CaSb2P in P4mm / r²SCAN+rVV10 / average QTAIM atomic volume of Ca: 14.1 Å³ / average QTAIM atomic volume of Sb: 31.9 Å³ / average QTAIM atomic volume of P: 33.7 Å³
Ga2MgPdZn in P21/m, #11 / r2SCAN meta-GGA / average QTAIM atomic volume of Mg: 6.3 Å³ / average QTAIM atomic volume of Pd: 22.4 Å³ / average QTAIM atomic volume of Zn: 18.7 Å³ / average QTAIM atomic volume of Ga: 18.3 Å³